Q: What does LDA give for Cd2LaNSi (Cmcm)?
A: The near-Fermi-level density of states (DOS, window half-width ≈ 0.2 eV) is 0.243 states/eV per atom.

Task: estimate the HSEsol result for CoIn3Ir2 (P-3m1) (on the lattice of CoNi2In3).
Answer: near-Fermi-level density of states (DOS, window half-width ≈ 0.2 eV) 0.279 states/eV per atom, spin polarisation near the Fermi level 32.46 % and largest local spin magnetic moment μ_spin 1.692 μ_B

Task: estimate the r2SCAN result for TaCo (Cmcm).
Answer: near-Fermi-level density of states (DOS, window half-width ≈ 0.2 eV) 0.412 states/eV per atom, mean magnitude of the group velocity on the Fermi surface 3.007 10⁵ m/s, G_H 99.83 GPa, VRH-averaged elastic modulus E 264.1 GPa, ν (Hill average) 0.323 and longitudinal wave velocity of the polycrystalline aggregate 5.189 km s⁻¹

Task: estimate the PBEsol result for Ge3Si4C3 (R3m).
Answer: near-Fermi-level density of states (DOS, window half-width ≈ 0.2 eV) 0.178 states/eV per atom